Calculated properties

N$_2$SiZn (space group R3m), B$_{Si}$ defect, on 1 of 7 sublattice sites; SCAN (remark: doubtful: it includes the strain energy of another functional's geometry); substitution energy 1.53 eV
Al$_3$As$_5$Ga$_3$Sb (space group P1), V$_{As}^{0}$ defect (site 2 of 5), 24 atoms per supercell; DFT (PBE); theoretical E$_{LUMO}$ − E$_{HOMO}$ 0.000 eV
Cd$_5$S$_2$SeTe$_2$ (space group R3m), (11-20) slab, 8.7 Å slab; DFT (PBEsol); electron affinity 4.18 eV
S$_4$TiZr (space group P2$_1$/m); GLLB-SC; theoretical direct band gap 1.420 eV
MoPt2-type Pt$_2$V, (010) slab, 9.6 Å slab; DFT (LDA); density of electronic states g(E) within roughly 0.2 eV on either side of the Fermi level 1.240 states/eV per atom
CrNbS$_4$, sheet; HSEsol (remark: doubtful: this k-mesh is coarse for a metal); electron work function 6.15 eV
4H-CSi (space group P6$_3$mc), (10-10) slab, 5.4 Å thick hydrogen-passivated film; PET-MAD-S 1.6 (machine-learned potential); E$_{surf}$ with the bulk solid and H$_2$ molecules as reference states 0.082 J/m^2
Al$_2$AsP (space group P3m1), (11-20) slab, 5.9 Å slab; DFT (PBE); average nearest-neighbor distance ⟨d$_{NN}$⟩ 2.378 Å; film thickness (nucleus to nucleus) 4.498 Å; shortest interatomic distance d$_{min}$ 2.324 Å
GePt$_2$Si (space group Pmc2$_1$), (010) slab, 18.1 Å slab; DFT (PBEsol); average nearest-neighbor distance ⟨d$_{NN}$⟩ 2.415 Å; film thickness (nucleus to nucleus) 16.57 Å; shortest interatomic distance d$_{min}$ 2.331 Å
CoPt2Ni (space group Pmmm), (110) surface, 6.5 Å film; DFT (r2SCAN); density of electronic states g(E) within roughly 0.2 eV on either side of the Fermi level 0.825 states/eV per atom; spin polarisation near the Fermi level -57.02 %; largest local magnetic moment (spin contribution) 2.189 μ_B
CMnV (space group I-4m2), (100) slab, 5.9 Å slab; PW91 (remark: doubtful); density of electronic states g(E) within roughly 0.2 eV on either side of the Fermi level 1.024 states/eV per atom
cubic TeZn; DFT (PBE); ΔH$_f$ -0.46 eV/atom [expt.: formation enthalpy -120 kJ/mol (zincblende (B3), 298 K)]